Computed values

crystal & symmetry & case & theory & remark & result \\
\hline
Cu2O(100) with 5.6 bridging OH per nm² (a model of copper's native oxide) & - & reaction O-H* + Ru(EtCp)2 → O-Ru(EtCp)* + EtCpH (Ru(EtCp)2 = bis(ethylcyclopentadienyl)ruthenium), 1.43 nm² cell, gas at 10 Pa & transition-state theory on optB88-vdW//r²SCAN+rVV10 & r2SCAN+rVV10 missed its lab check on sticking probabilities; with estimated vibrations & log10 of the forward rate constant from the adsorbed state (s⁻¹) at 250 °C -6.4 \\
α-cristobalite SiO2(101) with 4.9 single silanols per nm² & - & O atom (in AlCl3HHfO2; bonded to H and Al; accepting an H bond from O) of the adsorbed product of the step Al-O-H* + HfCl4 → Al-O-HfCl3* + HCl (earlier: AlMe3 monomer binds at O-H and loses Me as CH4, then H2O replaces the grafted group's Me with OH, releasing CH4 (twice)), coverage 0.61 per nm² & r²SCAN ΔSCF on r²SCAN+rVV10 geometries & its lab check passed, but had no case like this; the product may have lower forms & oxygen 1s ionisation energy referred to the adsorbate-free surface's vacuum level after calibration against a single measured line 537.82 eV; binding energy offset of the oxygen 1s photoemission peak from the substrate's own peak -0.16 eV; O 1s BE shift from the substrate line (initial-state part only) -0.74 eV; relaxation contribution to the O 1s chemical shift with respect to the substrate peak 0.58 eV \\
reaction CuCl* + H* → Cu* + HCl* on Al-terminated θ-CuAl2(001) & - & - & harmonic transition-state theory on rev-vdW-DF2 & this method missed its lab check on barriers; the surface itself rearranges & base-10 logarithm of the per-site reverse rate constant in s⁻¹ at 300 °C and unit coverages 11.9 \\
monoclinic HfO$_{2}$ & P2$_{1}$/c & substitutional ruthenium impurity at the hafnium site, M$_{tot}$ = 2 μ_B at q = 0, M$_{tot}$ = 1 μ_B at q = -1 & DFT-r2SCAN & such barriers missed their lab check, and real ones can be far lower & ΔE$_{b}$ for electron capture, q = 0 (classical, from potential energy curves along the configuration coordinate) 0.83 eV; nonradiative electron capture barrier in the Marcus approximation, charge state 0 before capture 0.82 eV \\
Zn$_{2}$Sr & Imma & relaxed using the r2SCAN functional, a the shortest axis and b the longest & DFT-HSE06 & - & mean Fermi velocity v$_{F}$ 6.40 ×10⁵ m/s \\
substitutional Cl at a top-layer Si site of the Si-terminated TaSi$_{2}$(10$\bar{1}$2) surface & - & optimized geometry has Cl off its nominal site & rev-vdW-DF2 & this method missed its lab check on pure metals & substitution energy ΔE$_{sub}$ (Cl source: HCl gas minus 0.5 H$_{2}$, Si sink: solid Si) -0.85 eV; energy of segregation from the corresponding site 4.2 Å deep to this site (negative if favorable) -3.97 eV \\
polar orthorhombic (Pca21) Hf0.5Zr0.5O2 with La on 12.5% of the cation sites and compensating vacancies on 3.12% of the O sites & - & (001) film at 0% biaxial strain, one quasi-random Hf14Zr14La4O62 cell & r²SCAN+rVV10 & - & mean Born dynamical charge of La 4.26 e; mean Born dynamical charge of Hf 5.24 e; mean Born dynamical charge of Zr 5.24 e; mean Born dynamical charge of O -2.64 e \\
iron atom replacing molybdenum in a free-standing 2H-MoTe$_{2}$ monolayer & - & - & DFT-HSE06 & the defect holds the carrier little better than the perfect sheet does; such values missed their lab check & double acceptor level (−1/−2) above E$_{v}$ 1.77 eV; double acceptor level (−1/−2) below E$_{c}$ -0.20 eV; (-1/-2) charge transition level relative to the vacuum level -3.45 eV \\
wurtzite GaN & P63mc & Rh on Ga's site, net spin 1 μB at charge +1 and 2 μB at charge 0 & DFT-HSE06 & from an extrapolated curve; such barriers missed their lab check, and real ones can be far lower & ΔE$_{b}$ for electron capture, q = +1 (classical, from potential energy curves along the configuration coordinate) 0.54 eV; classical barrier for hole capture at charge state 0 (configuration-coordinate diagram) 0.33 eV \\
H–Si(111) (one H on each surface Si) & - & ordered monolayer of the alkyne C8H6 (Si-H* + R-C≡CH → Si-CH=CHR*, R = phenyl), areal density 3.13 nm⁻², 2-molecule supercell & rev-vdW-DF2 & not checked against measurements & per-molecule reaction energy ΔE$_{r}$ (from the uncoated surface and gaseous reactant, ΔE$_{r}$ < 0 favorable) -2.36 eV; areal reaction energy ΔE/A (uncoated surface and gas as reference, ΔE < 0 favorable) -7.4 eV/nm² \\
one Ni adatom on free-standing graphene with an isolated C vacancy at a biaxial tensile strain of 6% & - & - & r²SCAN+rVV10 & not checked against measurements; the saddle is unconfirmed; assumes that the spin changes freely; leaving the opening costs more & cross-layer diffusion barrier starting at the landing site 0.51 eV \\
low-density a-InGaZnO$_{4}$ model with ρ = 5.24 g·cm⁻³ & - & O atom (bonded to 1 In and 2 Ga; 3.25 Å from the defect) at interstitial H (charge +1; as a hydroxyl; nearest metals Ga at 2.3 Å, Zn at 2.6 Å, Zn at 2.8 Å, Ga at 3.3 Å and In at 3.5 Å) & DFT-r2SCAN & such values missed their lab check; a learned potential made the glass & ¹⁷O C_Q 4.45 MHz; asymmetry parameter η of the electric field gradient tensor 0.54 \\
Sc–N bond cleavage in Sc(OH)$_{2}$(H$_{2}$O)-NHSc(OH)$_{2}$(H$_{2}$O) (a cluster model of ScN) by HF together with H$_{3}$O⁺ in aqueous solution & - & 1 M pre-complexed etchant, +3 explicit H2O, new metal-ligand bond forms first & ωB97M-V/C-PCM//B3LYP-D4 & this method missed its lab check; includes the metal's uptake of water; the metal may hold too few waters; forms with a further bridge, which can be much lower, were left out & Gibbs free energy of association of the separated reactants into the reactant complex at 25 °C -182.6 kJ mol⁻¹; Gibbs free energy of the first transition state (Sc-F bond formation) relative to the separated reactants at 25 °C -132.1 kJ mol⁻¹; relative Gibbs energy ΔG of the intermediate (bond uncleaved, incoming non-water group bound to the metal, 25 °C, separated reactants as zero) -216.8 kJ mol⁻¹; free energy of the product complex with respect to the isolated reactants at 25 °C -234.4 kJ mol⁻¹ \\
gas-phase dissociative ionization e⁻ + CoCp(CO)2 → Co(CO)2 + Cp⁺ + 2 e⁻ & - & - & CCSD(T)//ωB97X-D3(BJ) & not checked against measurements; some of this molecule's thresholds have a large triples correction & thermodynamic energy threshold E$_{thr}$ at 0 K 12.56 eV \\
NO adsorbed on O-precovered Mo(110) with 10.7 O atoms per nm² & - & slab cell with a surface area of 1.12 nm² & optB88-vdW//rev-vdW-DF2 & the same calculation in rev-vdW-DF2 missed its lab check on clean surfaces; the layer rearranges into a higher form than its reference, and a lower one may exist; the layer has a lower arrangement that the search missed & ΔE$_{ads}$ (negative for stable adsorption) -3.02 eV; ΔE$_{ads}$ relative to the clean surface (positive = weaker adsorption) 0.78 eV \\
ordered Hf$_{0.5}$Zr$_{0.5}$O$_{2}$ & Pc & complex of a substitutional carbon impurity at the oxygen site and an oxygen vacancy defect, alloy with ordered site occupancies, energetically preferred defect structure taken separately for each charge & DD-r²SCAN & not checked against measurements & relaxation volume (charge state +2, electron reservoir at the VBM) 3.3 Å^3; trace of the relaxation volume tensor for q = +2, E$_{F}$ at the CBM 7.6 Å^3; dE_f/dε_∥ ((001) biaxial strain, tension positive, charge state +2, E$_{F}$ = E$_{VBM}$) -58 meV/%; formation energy strain slope, uniaxial tension ∥ [100], q = +2, E$_{F}$ − E$_{VBM}$ = 0 -6 meV/% \\
Co adatom (single) on Co(0001), top layer Co_3Zn in composition & - & - & RPBE & the same calculation in r2SCAN+rVV10 missed its lab check on metal adatoms; the added element's arrangement is assumed & adatom adsorption energy E$_{ads}$ (gas-phase atom as zero, negative if bound) -3.414 eV \\
OH-functionalized 4H-SiC(0001) with one group on each top-layer Si atom & - & Mo(CO)6 adsorbed, lateral cell area 0.98 nm², under 10 Pa of gas & transition-state theory on r²SCAN+rVV10 & not checked against measurements; on the hexagonally stacked one of this polytype's two terraces & common logarithm of the fraction of sites occupied by the intact molecule at equilibrium at 250 °C, disregarding reactions -9.6 \\
T-phase (P4mm) KNbO$_{3}$ (001) layer between two grounded Rh (001) contacts & - & 17 cation planes thick, ending in KO, fcc Rh strained to fit the film, abrupt single-domain model & r²SCAN+rVV10 & not checked against measurements; a band edge is near the Fermi level in r2SCAN+rVV10, so carriers may spill into the film & normal component of the electric field within the film (negative if directed against the polarisation) -2.0 MV/cm \\
Si3N4 on the polar faces of Al0.25Ga0.75N & - & Si atom (bonded to 4 N at 1.72 to 1.83 Å; 1.8 Å into the amorphous Si3N4 from the interface at the metal face (0001) of Al0.25Ga0.75N) in a stack & PBEsol ΔSCF on HSE06 geometries & atoms' shifts narrowly missed their lab check; one small model of the interface; the frozen core made Si's shifts 12% too large in test molecules & Si 2p core-electron binding energy shift (ΔCEBE), with the a-Si$_{3}$N$_{4}$ interior average set to zero -0.26 eV; initial-state Si 2p CLS (vs. a-Si$_{3}$N$_{4}$ interior average) -0.26 eV; screening contribution to the Si 2p binding energy shift relative to the average in the amorphous Si$_{3}$N$_{4}$ interior 0.00 eV \\
the gas-phase dissociative ionization e⁻ + RuI(CO)2 → Ru(CO)2⁺ + I + 2 e⁻ & - & - & CCSD(T)//ωB97X-D3(BJ) & not checked against measurements & thermodynamic energy threshold E$_{thr}$ at 0 K 10.32 eV \\
wurtzite AlN & P63mc & As on Al's site, charge +2, no free-carrier scattering, 1e20 defects/cm³, 300 K, relaxation-time approximation & r²SCAN + T-matrix and Boltzmann transport & this method missed its lab check on dopants that give free carriers; the defect's scattering is probably a little low & cut-off frequency below which phonon modes account for 50% of the lattice heat conduction 3.5 THz; cutoff phonon mean free path for 50% accumulation of κ$_{lat}$ 460 nm \\
amorphous In-Ga-Zn oxide (In:Ga:Zn = 1:3:2) & - & Ga atom (neighbours O at 1.77, 1.80 and 1.88 Å; nearest metal Ga at 2.87 Å; 1.7 Å from the defect) at an O vacancy (charge +1; the missing O was bonded to 3 Ga; nearest metals Ga at 1.7 Å, Ga at 1.9 Å, Ga at 2.2 Å, Ga at 3.4 Å and Ga at 3.5 Å) & DFT-r2SCAN & not checked against measurements; a learned potential made the glass; this method's Ga and In couplings were 30 to 70% too small in two measured radicals; the isotropic part lacks core polarization; this form is never the stable one in HSE06 & a$_{iso}$ for ⁶⁹Ga 361 MHz; ⁶⁹Ga hyperfine tensor principal component with the smallest absolute value 324 MHz; ⁶⁹Ga HFC tensor principal value of intermediate magnitude 327 MHz; ⁶⁹Ga HFC tensor principal value of greatest magnitude 433 MHz \\
clean Ge(001)-2×1 & - & reaction Si2H6(g) → Si2H5* + H* (dissociative adsorption; Si2H5 goes to the Ge atom and H to the Si atom) at the two atoms of one dimer (bare Ge and bare Si), 2.56 nm² cell & HSE06-D3(BJ)//r²SCAN+rVV10 & r2SCAN+rVV10 missed its lab check on barriers & activation barrier from the adsorbed state 0.39 eV; relative energy of the transition state (zero = separated reactants) -0.38 eV; E$_{a}$,rev 1.90 eV; max(E$_{j}$ − E$_{i}$) over all states i and later states j of the reaction path 0.39 eV \\